{"formula": "tetragonal calcium zinc aluminum germanide (Ca₂Zn₄AlGe₃)", "sg": "No. 115", "case": "neutral interstitial Al (Alᵢ), 40-atom cell, chemical potentials of the pure elements", "xc": "BEEF-vdW", "remark": "doubtful: it includes the strain energy of another functional's geometry", "defect formation enthalpy ΔHf [eV]": 3.1}
{"formula": "CaLaAgSe3", "sg": "Cmcm", "case": "neutral Se-on-Ag antisite, 36-atom cell, from the pure elements", "xc": "r²SCAN", "remark": "doubtful: the cell's symmetry or starting geometry may have kept it from a lower structure", "defect formation enthalpy ΔHf [eV]": 1.7}
{"formula": "monoclinic VB₂F₈", "sg": "No. 12", "case": "neutral interstitial F (Fᵢ), 33-atom cell, chemical potentials of the pure elements", "xc": "r2SCAN+D3(BJ)", "defect formation enthalpy ΔHf [eV]": -2.5}
{"formula": "tetragonal MgLa₁₂Al₃ intermetallic", "sg": "No. 123", "case": "neutral La-site vacancy (V_{La}) (site 4 of 5), 32-atom cell, chemical potentials of the pure elements", "xc": "r2SCAN+SOC", "remark": "doubtful: it includes the strain energy of another functional's geometry", "defect formation enthalpy ΔHf [eV]": 1.3}
{"formula": "orthorhombic ordered La₂AsTe₀.₅S₀.₅", "sg": "No. 74", "case": "neutral Te-site vacancy (V_{Te}), 32-atom cell, chemical potentials of the pure elements", "xc": "AM05", "remark": "doubtful: it includes the strain energy of another functional's geometry", "defect formation enthalpy ΔHf [eV]": 3.9}
{"formula": "trigonal ordered Mg₀.₅Zn₀.₅O", "sg": "No. 156", "case": "neutral Zn-site vacancy (V_{Zn}), 36-atom cell, chemical potentials of the pure elements", "xc": "PBEsol", "defect formation enthalpy ΔHf [eV]": 5.8}
{"formula": "orthorhombic Ta₂NbW₅ intermetallic", "sg": "No. 25", "case": "neutral W antisite on the Nb site (W_{Nb}), 32-atom cell, chemical potentials of the pure elements", "xc": "r²SCAN", "defect formation enthalpy ΔHf [eV]": 0.1}
{"formula": "tetragonal IrCo₂Ni intermetallic", "sg": "No. 119", "case": "neutral Ir-site vacancy (V_{Ir}), 32-atom cell, chemical potentials of the pure elements", "xc": "MS-B86bl", "remark": "doubtful: it includes the strain energy of another functional's geometry", "defect formation enthalpy ΔHf [eV]": 2.1}
{"formula": "trigonal palladium phosphide (Pd₂P)", "sg": "No. 157", "case": "neutral Pd-site vacancy (V_{Pd}) (4-fold site), P-rich environment, 27 atoms per supercell", "xc": "MACE-MPA-0 (machine-learned potential)", "defect formation enthalpy ΔHf [eV]": 0.1}
{"formula": "rhombohedral Ag₂Cu₃Al₂ intermetallic", "sg": "No. 160", "case": "neutral C at an interstitial site (Cᵢ), 28-atom cell, chemical potentials of the pure elements", "xc": "optB88-vdW", "remark": "doubtful: it includes the strain energy of another functional's geometry", "defect formation enthalpy ΔHf [eV]": 2.0}
{"formula": "rhombohedral rubidium calcium bromide (Rb₄CaBr₆)", "sg": "No. 167", "case": "neutral Ca-site vacancy (V_{Ca}), 44-atom cell, chemical potentials of the pure elements", "xc": "vdW-DF2", "remark": "doubtful: it includes the strain energy of another functional's geometry", "defect formation enthalpy ΔHf [eV]": 8.1}
{"formula": "GaAl3As4", "sg": "Cm", "case": "neutral Al-on-As antisite (site 1 of 8), 32-atom cell, from the pure elements", "xc": "HSE06", "remark": "doubtful: it includes the strain energy of another functional's geometry", "defect formation enthalpy ΔHf [eV]": 4.1}
{"formula": "tetragonal RhCo₄Ga₅ intermetallic", "sg": "No. 123", "case": "neutral Rh-site vacancy (V_{Rh}), 40-atom cell, chemical potentials of the pure elements", "xc": "PBEsol", "defect formation enthalpy ΔHf [eV]": 1.3}
{"formula": "tetragonal titanium tantalum antimonide (Ti₂TaSb)", "sg": "No. 131", "case": "neutral Sb antisite on the Ta site (Sb_{Ta}), 32-atom cell, chemical potentials of the pure elements", "xc": "PBEsol", "defect formation enthalpy ΔHf [eV]": 0.2}
{"formula": "Zn3Al2Sn3N8", "sg": "P-4", "case": "neutral Al vacancy (site 2 of 2), 32-atom cell, from the pure elements", "xc": "r2SCAN+D3(BJ)", "remark": "doubtful: the cell, or its vacuum, may be too small for this result", "defect formation enthalpy ΔHf [eV]": 9.2}
{"formula": "orthorhombic ordered Hf₀.₂₅Zr₀.₇₅Bi", "sg": "No. 59", "case": "neutral Zr antisite on the Hf site (Zr_{Hf}), 32-atom cell, chemical potentials of the pure elements", "xc": "PET-MAD-S 1.6 (machine-learned potential)", "defect formation enthalpy ΔHf [eV]": -0.4}
{"formula": "cubic MoPtNi₄ intermetallic", "sg": "No. 216", "case": "neutral Pt-site vacancy (V_{Pt}), 24-atom cell, chemical potentials of the pure elements", "xc": "r2SCAN+rVV10", "defect formation enthalpy ΔHf [eV]": 3.2}
{"formula": "monoclinic RuCuAl₆ intermetallic", "sg": "No. 10", "case": "neutral Cu antisite on the Ru site (Cu_{Ru}), 32-atom cell, chemical potentials of the pure elements", "xc": "PBEsol", "defect formation enthalpy ΔHf [eV]": 0.8}
{"formula": "trigonal Hf₃Co₂Zn₃ intermetallic", "sg": "No. 157", "case": "neutral Zn-site vacancy (V_{Zn}), 24-atom cell, chemical potentials of the pure elements", "xc": "PBEsol", "defect formation enthalpy ΔHf [eV]": 1.8}
{"formula": "trigonal Na₆OTe₂", "sg": "No. 164", "case": "neutral interstitial Te (Teᵢ), 27-atom cell, chemical potentials of the pure elements", "xc": "AM05", "remark": "doubtful: it includes the strain energy of another functional's geometry", "defect formation enthalpy ΔHf [eV]": 1.2}
{"formula": "rhombohedral potassium indium oxide (KInO₂)", "sg": "No. 166", "case": "neutral K-site vacancy (V_{K}), 28-atom cell, chemical potentials of the pure elements", "xc": "optB86b-vdW", "remark": "doubtful: it includes the strain energy of another functional's geometry", "defect formation enthalpy ΔHf [eV]": 3.7}
{"formula": "tetragonal MgGeP₂", "sg": "No. 115", "case": "neutral P-site vacancy (V_{P}), 32-atom cell, chemical potentials of the pure elements", "xc": "SCAN", "remark": "doubtful: it includes the strain energy of another functional's geometry", "defect formation enthalpy ΔHf [eV]": 1.8}
{"formula": "PdAu2Ag5", "sg": "Pbam", "case": "neutral Au vacancy, 32-atom cell, from the pure elements", "xc": "PET-MAD-S 1.6 (machine-learned potential)", "defect formation enthalpy ΔHf [eV]": 1.2}
{"formula": "orthorhombic TiClI₂", "sg": "No. 40", "case": "neutral Ti-site vacancy (V_{Ti}), 32-atom cell, chemical potentials of the pure elements", "xc": "r2SCAN+D3(BJ)", "defect formation enthalpy ΔHf [eV]": 2.3}
{"formula": "tetragonal HfTiMnRh intermetallic", "sg": "No. 99", "case": "neutral Rh antisite on the Hf site (Rh_{Hf}), 32-atom cell, chemical potentials of the pure elements", "xc": "HSE06", "remark": "doubtful: it includes the strain energy of another functional's geometry", "defect formation enthalpy ΔHf [eV]": 1.8}
{"formula": "YNb2Fe2", "sg": "I4/mmm", "case": "neutral N interstitial, 25-atom cell, from the pure elements", "xc": "PET-OMat-S (machine-learned potential)", "defect formation enthalpy ΔHf [eV]": -1.3}
{"formula": "monoclinic B₈PAs₆Sb", "sg": "No. 8", "case": "neutral As-site vacancy (V_{As}) (site 4 of 6), 32-atom cell, chemical potentials of the pure elements", "xc": "HSE06", "remark": "doubtful: it includes the strain energy of another functional's geometry", "defect formation enthalpy ΔHf [eV]": 6.3}
{"formula": "Ag3In", "sg": "C2/m", "case": "neutral Ag vacancy (site 1 of 3), 32-atom cell, In-rich", "xc": "PET-OMat-S (machine-learned potential)", "defect formation enthalpy ΔHf [eV]": 0.4}
{"formula": "La2Pt3AgSi4", "sg": "P-4m2", "case": "neutral Si vacancy (site 2 of 3), 40-atom cell, from the pure elements", "xc": "r2SCAN+SOC", "remark": "doubtful: it includes the strain energy of another functional's geometry", "defect formation enthalpy ΔHf [eV]": 1.8}
{"formula": "tetragonal MnRh₅ intermetallic", "sg": "No. 123", "case": "neutral Rh-site vacancy (V_{Rh}) (site 2 of 3), Mn-rich environment, 48 atoms per supercell", "xc": "SevenNet-0 (machine-learned potential)", "remark": "doubtful: it relaxed to a cell whose proportions differ from the given one's by over 8%", "defect formation enthalpy ΔHf [eV]": 1.5}
{"formula": "trigonal niobium tungsten telluride (NbWTe₄)", "sg": "No. 164", "case": "neutral W-site vacancy (V_{W}), 48-atom cell, chemical potentials of the pure elements", "xc": "HSE06", "remark": "doubtful: it includes the strain energy of another functional's geometry", "defect formation enthalpy ΔHf [eV]": 3.0}
{"formula": "Pd6CuBi", "sg": "P4/mmm", "case": "neutral Pd-on-Bi antisite, 32-atom cell, from the pure elements", "xc": "PBEsol", "defect formation enthalpy ΔHf [eV]": 1.0}